We ran LAK on r2SCAN geometries on an O atom (bonded to 2 In and 1 Zn; 2.66 Å from the defect) at interstitial H (charge -1; as H on metal; nearest metals In at 1.8 Å, In at 1.9 Å, Zn at 2.2 Å, Zn at 3.5 Å and In at 3.5 Å) in indium zinc oxide (amorphous, 5 In per 1 Zn) (remark: such values missed their lab check; a learned potential made the glass; usually not the lowest form at this charge) and found that its nuclear quadrupole coupling constant C_Q of ¹⁷O is 2.52 MHz. We ran HISS on the v_Hf-H_i associate in monoclinic hafnium oxide (total spin moment of 0 μB in the +1 charge state and 1 μB in the 0 charge state, with a metastable structure in the +1 charge state) (remark: may be a broken-symmetry spin state; the host also self-traps holes; such values missed their lab check) and found that its vertical optical ionization energy, hole to the valence band, initial charge state +1 is 2.06 eV. When an In atom (bonded to 5 O; to 6 O without the defect; 2.06 Å from the defect) at an O vacancy with one H 2.5 Å away (charge -1; as H on metal; the missing O was bonded to 2 In and 2 Zn; the metals nearest to the vacant site are In at 1.7 Å, Zn at 1.8 Å, In at 2.1 Å, Zn at 2.3 Å and Ga at 3.4 Å) in amorphous InGaZnO4 of low density (5.24 g/cm³) is calculated with DFT (r2SCAN) (remark: not checked against measurements; a learned potential made the glass; it may ionize in a larger cell; metals trap two of the electrons, and in HSE06 such forms are almost never as stable as charge +1; without the cell's charged background, about 0.2 eV higher per unit of positive charge; with the core hole its sign may differ), the initial-state In 1s core-level binding energy shift relative to the In average in the defect-free film is -0.23 eV and the In 1s binding energy shift in the initial-state approximation, relative to the same atom without the defect is 0.34 eV. We ran r2SCAN on r2SCAN+rVV10 geometries on a surface W atom (bonded to H and 10 W, and to C of the adsorbate; level with the adsorbate-free surface's top heavy atom; one of 2 alike) beside intact adsorbed tricarbonyl(1,3-cyclohexadiene)ruthenium on clean W(110) (at a coverage of 0.88/nm²) (remark: partly dissociated, with a bond stretched by over 18%) and found that its Bader charge on W in the ground state is 0.14 e, its QTAIM charge of W in the presence of the core hole, including the hole's charge is -0.45 e and its spread of the W 4f7/2 initial-state shifts across like atoms (highest minus lowest) is 0.11 eV. When a C atom (in a molecule with no bond to the surface; bonded to 2 H and 2 C) of intact adsorbed (3-aminopropyl)triethoxysilane on β-Si3N4(0001) with 6.0 NH2 and 6.0 NH per nm² (coverage 0.67 per nm²) is calculated with r2SCAN on r2SCAN+rVV10 geometries, the Bader charge on C in the ground state is 0.03 e, the QTAIM charge of C in the presence of the core hole, including the hole's charge is -1.07 e and the extra electrons in the adsorbate's Bader volumes with the core hole relative to the ground state (overestimate of charge transfer) is 0.07. We ran B3LYP-D4/C-PCM on the third transition state in the aqueous cleavage of the Ti-O bond of Ti(OSiH3)2(OH)-OSiH3 (a cluster model of a silicate of Ti) by HF with H3O⁺ (3 further explicit waters, etchant at 1 mol/L, its parts already together, a path on which the metal first binds the new group; at this point: Ti-O breaks) and found that its Ti-O bond distance (bond to the leaving group) is 3.430 Å and its imag. freq. (abs. value) is 61 cm⁻¹. When Sn on Ga's site next to a vacancy of Ga in β-Ga2O3 [C2/m] (charge -1, spin 1/2, on the Ga site with 4 O at a mean 1.84 Å and the Ga site with 4 O at a mean 1.84 Å, about Cs symmetry) is calculated with DD-PBE0 on HSE06 geometries (remark: this charge is never the stable one), the integrated spin density summed over all Ga sites is -0.02 electrons, the integrated spin density summed over all O sites is 1.02 electrons and the integrated spin density summed over all Sn sites is 0.00 electrons. When atomic Ni incorporated interstitially in silicon-rich a-SiN:H ([H] = 13 at.%) (-1 charge state, Fermi level at the middle of the gap, averaged over supercells using the most stable site in each) is calculated with HSE06 on r2SCAN geometries (remark: not checked against measurements; the glass is a bond-switching model; charge or spin leaves the guest in some cells), the solution energy (atomic Ni reference) is -1.95 eV. When the H-transfer step from adsorbed CHCCHCHCHO to the Pt(111) surface, CHCCHCHCHO* → CHCCHCHCO* + H* is calculated with r2SCAN+rVV10//rev-vdW-DF2 (remark: not checked against measurements), the ΔEr (each adsorbed species calculated separately) is -0.79 eV. We ran RPBE ΔSCF on r2SCAN+rVV10 geometries on a Co atom (bonded to 5 C, and to 4 Mo of the surface) of intact adsorbed CoCp2 on bare Mo(110) (coverage 0.89 per nm²) (remark: not checked against measurements; partly dissociated, with a bond stretched by over 18%; less sure for a transition metal in a compound) and found that its core-level Co 2p3/2 binding-energy shift (relative to Co bonded to 7 C in gaseous CoCp(CO)2, after adding the adsorbate-free surface's work function) is -3.23 eV. We ran DFT (PBEsol) on the band of the C-C stretch of CH bonded to two C and Ru (mixed with the bend of CH bonded to two C and Ru; the higher in wavenumber of 2 such; one mode per cell) at the reacting site before the step C5H5* + H* → CpH (earlier: CpH dissociates at a bond to H) on bare Ru(0001) (1.0 nm² cell) (remark: not checked against measurements) and found that its per-cell infrared absorption intensity for light polarized normal to the surface is 0.0 km/mol. When the reaction Hf-O + H2 → Hf-H + H-O of one molecule with one Hf-O bond in amorphous HfAl2O5 (at one 2.07 Å bond picked for a low product, with the attacked Hf bonded to 7 O, and the leaving O to 2 Al and 1 Hf at angles of 103° and 104° to the bond) is calculated with r2SCAN+rVV10 (remark: a learned potential made the glass; the attacked bond doesn't fully break; a higher saddle may lie on the way), the calculated supercell bandgap at the Γ point in the transition state is 4.06 eV.